rhombohedral InGaP2 in #160, +1% isotropic strain within the (0001) plane by vdW-DF-cx -> theoretical band gap 0.59 eV; vs experiment: InGaP2 (phase not stated): band gap 1.83 eV (p-type)